Calculated properties

| Crystal | Space group | Method | Electron effective mass m* [m_0] |
|---|---|---|---|
| SnPt3S4Se4 | Cm | TASK | 0.43 |